{"compound": "antiperovskite potassium auride oxide", "method": "r2SCAN+rVV10 shifted to the HSE06 gap", "α_direct at λ = 589 nm [per μm]": 7.9, "ideal solar cell efficiency η (thickness L = 0.5 μm, direct absorption) [%]": 29.8}
{"compound": "In2AuSr3Ba3", "space_group": "P-62m", "method": "DFT-r2SCAN", "5p-projected electron count per In site in the occupied bands": 3.3, "mean energy of the filled indium 5p states measured from the Fermi level [eV]": -0.79}
{"compound": "Rb2(C6HO4Cl2)2(C6H2O4Cl2)·6H2O", "space_group": "P-1", "method": "r2SCAN+rVV10", "energy above the convex hull [meV/atom]": 216, "cohesive energy per atom [eV atom⁻¹]": 4.73, "ρ [g cm⁻³]": 2.22}
{"compound": "PdSc4Ge3", "space_group": "Pmm2", "method": "DFT-r2SCAN", "absorption cross section per unit volume of a small sphere in water from 400 to 700 nm [μm²/μm³]": 17, "absorption cross section per unit volume of a small sphere in water from 700 to 1350 nm [μm²/μm³]": 6.4}